Computed values

compound	symmetry	case	functional	remark	result
decomposition of adsorbed SiCl2I2 to adsorbed SiClI2 and adsorbed Cl on silicon-terminated HfSi(210) (indexed with b < c < a)	-	-	rev-vdW-DF2	not checked against measurements; a pose with a barely broken bond is lower	energy of reaction with all species adsorbed separately -1.18 eV
O interstitial near the m-HfO2(001)/a-SiO2 interface	-	m-HfO2 side, d = 0.1 Å from interface 1, q = +2: bonded to 1 O, q = -2: bonded to 2 Si	HSE06	one site in one model; includes a wider rearrangement of the stack; the defect moves or rebonds away from this site; not converged with the cell's size; its depth differs with its charge; this method missed its lab check	E_t − E_V (+2/-1, m-HfO2) 2.01 eV; (+2/-1) charge transition level below the CBM of monoclinic HfO2 3.67 eV; thermodynamic charge-state transition energy (+2/-1) measured from the valence band top of amorphous SiO2 2.56 eV; E_CBM(a-SiO2) − ε(+2/-1) 4.92 eV
gas-phase oxidative addition of HF to Ni(CO)3 to form NiHF(CO)3	-	-	transition-state theory with Eckart tunneling on ωB97M-V//ωB97X-D3(BJ)	this method missed its lab check on rates; may be far slower at low pressure	base-10 logarithm of the high-pressure-limit probability of reaction per collision at 100 °C -24.7; base-10 logarithm of the high-pressure-limit probability of reaction per collision at 200 °C -20.2; base-10 logarithm of the high-pressure-limit probability of reaction per collision at 300 °C -17.2; base-10 logarithm of the high-pressure-limit probability of reaction per collision at 400 °C -15.1
monoclinic HfO2	P21/c	complex of Nb at the Hf position and Si at the Hf position, total magnetization (μB): 1 for q = 0, 2 for q = -1, metastable minimum for q = 0	DD-r²SCAN	the host also self-traps holes; such values missed their lab check	luminescence band width at 0 K for capture of a hole by the defect with charge -1 0.55 eV
baddeleyite (ZrO2)	-	complex of C at the O position and Mg at the Zr position, charge +1, spin 1/2, on the O site with 3 Zr at a mean 2.09 Å, about C1 symmetry, nucleus: Zr with 6 O at 2.02 to 2.33 Å and 1 C at 2.36 Å, 2.36 Å from the atom with the most spin	HSE06	this charge is never the stable one	atomic f spin population ρ_f (PAW sphere) 0.001 electrons
a shorted capacitor of wurtzite AlN (0001) between Ti-ended TiN(111) electrodes	-	8 cation planes thick, rock-salt TiN strained to fit the film, abrupt single-domain model, with 1/3 N removed for each outermost cation at its top interface, polarized toward the top interface	LDA on r²SCAN+rVV10 geometries	not checked against measurements; sensitive to spin	E_⊥ in the film (normal to the film plane, negative if opposing P) -2.0 MV/cm
one argon atom introduced into the amorphous Ti35Si22N43 structure	-	in one cell, at the most stable site, with nearby atoms Ti 2.62, N 2.65, Si 2.72, N 2.75, N 2.77, Ti 2.99, Ti 3.00, N 3.01, Ti 3.10, Ti 3.26 Å away, without zero-point energy	RPBE on rescaled r²SCAN geometries	not checked against measurements; a most stable site has a host atom moved to another place, and a lower one may have been missed; a learned potential made the glass	lowest solution energy per atom vs. Ar gas 3.32 eV
decomposition of chemisorbed or physisorbed HfBr4 to surface-bound HfBr3 and Br on Hf/N-terminated HfN(100)	-	-	RPBE//rev-vdW-DF2	this method puts whole depositions too far uphill	energy of reaction with all species adsorbed separately 0.38 eV
Al3Sc	Pm-3m	L1_2, 2 GPa constant triaxial tension, shear in the [11-2] direction on the (111) plane, other stress components relaxed, stress and strain referenced to the state under hydrostatic tension	r²SCAN	-	strain along the plane normal under 17.5% shear 3.1 %; strain along the plane normal under 21% shear 3.9 %; strain along the plane normal under 22.8% shear 4.3 %; strain along the plane normal under 24.5% shear 4.6 %
cadmium-doped γ-InSe, R3m, with Cd substituting for 2% of the In atoms (3.4×10²⁰ /cm³)	-	bulk layered crystal, periodic array of neutral dopants, site beside 3 Se and 1 In (in its layer's upper half, along z), at the undoped r2SCAN+rVV10 lattice, a competing form, moved to the site beside 3 Se and 1 In (in its layer's lower half, along z), site symmetry 3m	r²SCAN+rVV10	not checked against measurements	energy relative to the preferred configuration with 3m site symmetry 0.00 eV; ⟨d_NN⟩ around Cd 2.686 Å; shortest bond length around Cd 2.666 Å; longest Cd nearest-neighbor bond length 2.747 Å; Cd off-center displacement 0.08 Å
Si(ads) on the Fe2P-type Pd2Si(11-20) surface (Pd termination)	-	ideal surface with the energetically preferred termination	r²SCAN	not checked against measurements; the vibrations may not be converged with the k-points; a lower path may exist; no saddle was resolved above the path's highest minimum; the saddle point is unconfirmed; this ideal face wouldn't be stable in equilibrium; the crystal distorts easily, so it may depend on the cell; may be far off, as the crystal is nearly unstable; an unusually large prefactor, for which the harmonic approximation is untested	Vineyard prefactor for hopping along [001] 2200 THz
a 6-atom Al cluster on β-Si3N4(10-10) with 4.5 NH2 and 4.5 NH per nm²	-	lowest form found, unreacted with the surface	PBEsol	the same calculation in r2SCAN+rVV10 missed its lab check; may include a change of the surface itself; a cluster changed between flat and heaped in this method; the flat form isn't level	energy gain per atom on clustering of isolated adatoms (positive if clustering is favourable) 1.33 eV; ΔE for detaching one adatom to infinite separation on the surface 2.02 eV
the aqueous cleavage of the In-O bond of In(OH)2(H2O)-OSn(OH)3 (a cluster model of an oxide of In, Ga, Zn or Sn, such as IGZO or ITO) by HF	-	3 further explicit waters, etchant at 1 mol/L, a path on which the metal first binds the new group	ωB97M-V/SMD//B3LYP-D4	this method missed its lab check; a structure keeps a stray imaginary mode; includes the metal's uptake of water; the metal may hold too few waters; forms with a further bridge, which can be much lower, were left out	product-complex free energy at 25 °C, referenced to the free reactants -90.0 kJ/mol
zircon (ZrSiO4)	-	O vacancy defect, charge +1, spin 1/2, about Cs symmetry, nucleus: O with 1 Si at 1.61 Å and 2 Zr at 2.23 to 2.24 Å, 1.61 Å from the atom with the most spin	r²SCAN on HSE06 geometries	this charge is never the stable one	¹⁷O NQCC 3.35 MHz; site spin magnetisation (Voronoi-cell integration) 0.084 electrons
an Al vacancy near the interface of Si3N4 on the polar faces of Al0.25Ga0.75N	-	3.2 Å into the Al0.25Ga0.75N from interface 1, the metal face, (0001), of Al0.25Ga0.75N against Si3N4, at a site bonded to 4 N	HISS	one site in one model; a nearby site is lower; a lower state of another sort isn't counted; the defect moves or rebonds away from this site; the same calculation in HSE06 missed its lab check	effective correlation energy U for defect charge q = -2 0.47 eV
nitrogen in-diffusion at the ferromagnetic cobalt(0001) surface	-	weakest-bound of 5 N adatoms per supercell (10.5 atoms/nm²), from its preferred subsurface site in the top 2.15 Å to its preferred site 2.15 to 4.3 Å below the surface, others still adsorbed	BEEF-vdW + harmonic transition-state theory on rescaled rev-vdW-DF2 geometries and vibrations	not checked against measurements; metastable, as a structure with another adatom moved lies lower	log₁₀ k (T = 200 °C, k in s⁻¹) -0.8; log₁₀ k (T = 300 °C, k in s⁻¹) 1.6; log₁₀ k (T = 400 °C, k in s⁻¹) 3.3
the aqueous cleavage of the Ga-O bond of GaCl2(H2O)-OGa(OH)2(H2O) (a cluster model of Ga2O3) by HF2⁻	-	3 further explicit waters, etchant at 1 mol/L, a path on which the metal first binds the new group	ωB97M-V/C-PCM//B3LYP-D4	this method missed its lab check; the change with temperature is unreliable; another path, with a much lower barrier, may be taken instead; the metal has fewer neighbors than in many solids, so may react far more easily than its film; the metal may hold too few waters; ωB97M-V's barriers on metals are below measured ones; forms with a further bridge, which can be much lower, were left out	log10 of the per-bond transition state theory rate in s⁻¹ at 80 °C in 1 M etchant 6.4
aqueous cleavage of the Si-C bond of SiF3-CH2SiH3 (a cluster model of SiC or SiCO) by two HF molecules	-	1 M pre-complexed etchant, +3 explicit H2O, associative route	ωB97M-V/SMD//B3LYP-D4	this method missed its lab check	ΔE_el(separated reactants → reactant complex) -24.0 kJ/mol; electronic energy of the first saddle point (Si–F bond making with H transfer) relative to the separated-reactant asymptote -15.1 kJ/mol; electronic energy of the intermediate adduct with respect to the isolated reactants -36.1 kJ/mol; electronic energy of the second transition state relative to the separated reactants (Si-F forms, Si-C breaks and H transfer) 77.7 kJ/mol; electronic energy of the product complex relative to the isolated reactants -144.7 kJ/mol
wurtzite Al0.75Sc0.25N with Mg on 4.17% of the cation sites and Zr on 4.17% of the cation sites	-	stress-free, one quasi-random Al32Sc12Zr2Mg2N48 cell, lowest unconstrained path found for polarization reversal in 48 formula units	HSE06 on r²SCAN+rVV10 geometries	-	calculated electronic band gap (at the transition state) 4.0 eV
amorphous In-Ga-Zn-O (In:Ga:Zn = 2:1:1)	-	Zn atom (with a share of the trapped electrons; neighbours O at 1.96 and 1.98 Å; H at 2.00 Å; nearest metal Ga at 2.47 Å; 1.53 Å from the defect) at an O vacancy holding one H (charge -1; as H on metal; the missing O was bonded to 1 In, 1 Ga and 1 Zn; nearest metals Zn at 1.5 Å, Ga at 1.8 Å, In at 2.0 Å, Ga at 2.7 Å and Zn at 3.5 Å)	r²SCAN	a learned potential made the glass; the structure isn't a minimum in HSE06; it may ionize in a larger cell; metals trap two of the electrons, and in HSE06 such forms are almost never as stable as charge +1	increase in s-electron count within the atomic sphere relative to the same atom without the defect 0.07
clean Ni(111) surface	-	N atom (in NH2; bonded to 2 H, and to 2 Ni of the surface) of the adsorbed product of the step NH3 → NH2* + H* (NH3 dissociates at a bond to H), adsorbed at an areal density of 1.20/nm²	RPBE ΔSCF on r²SCAN+rVV10 geometries	the product may have lower forms	N 1s core-level binding energy relative to E_F (calibrated against one experimental peak) 397.79 eV
Ni2Si	Pnma	Ge migration by the vacancy mechanism, on Ni's site, paired with a vacancy of Ni, axes b < a < c	r²SCAN	-	QTAIM charge of Ge in the ground-state configuration 0.04 e; Ge magnetic moment in the lowest-energy configuration 0 μB; relaxation volume in the lowest-energy state 2.9 Å3; nearest germanium-nickel separation in the lowest-energy state 2.38 Å; nearest germanium-silicon separation in the lowest-energy state 2.46 Å
Al2Lu	Fd-3m	complex of an O interstitial defect and an Al vacancy defect	RPBE	not checked against measurements	defect formation energy relative to the lowest-energy O site at the Al-rich limit where a native defect becomes spontaneous 1.59 eV; defect formation energy relative to the lowest-energy O site at the Lu-rich limit where a native defect becomes spontaneous 0.60 eV; relative formation energy of O (most stable site = 0) at chemical potentials midway between the two limits 1.09 eV
amorphous In-Ga-Zn-O (In:Ga:Zn = 3:2:1)	-	O atom (bonded to 2 In and 2 Ga at 2.00 to 2.28 Å), pristine structure from quench run 8	r²SCAN with semicore states	such values missed their lab check; a learned potential made the glass	¹⁷O quadrupolar coupling constant C_Q -2.58 MHz